Calculated properties

O vacancy near the interface of nitrided SiO2 on Si(001), 1.1 Å into the Si from interface 1, total charge 0, reaction: Si-Si + H2 → Si-H + H-Si
functional: r2SCAN+rVV10 + transition-state theory with a kT/h prefactor
remark: one path at one site in one model; not checked against measurements
log10(k_forward [s⁻¹]), ZPE included, at 125 °C: -8.9
log10(k_forward [s⁻¹]), ZPE included, at 400 °C: 0.2
log10 k_−1 (k_−1 in s⁻¹, reverse step, ZPE-corrected) at 125 °C: -5.5
log10 k_−1 (k_−1 in s⁻¹, reverse step, ZPE-corrected) at 400 °C: 2.3

O vacancy near the amorphous SiO2/amorphous InGaZnO4 interface (model 2), 5.3 Å into the amorphous SiO2 from interface 2, total charge 0, reaction: Si-Si + H2 → Si-H + H-Si
functional: HSE06 + transition-state theory with a kT/h prefactor
remark: one path at one site in one model; may include a change elsewhere in the stack; not checked against measurements
log10(k_forward [s⁻¹]), ZPE included, at 125 °C: -8.3
log10(k_forward [s⁻¹]), ZPE included, at 400 °C: 0.6
log10 k_−1 (k_−1 in s⁻¹, reverse step, ZPE-corrected) at 125 °C: -29.8
log10 k_−1 (k_−1 in s⁻¹, reverse step, ZPE-corrected) at 400 °C: -12.1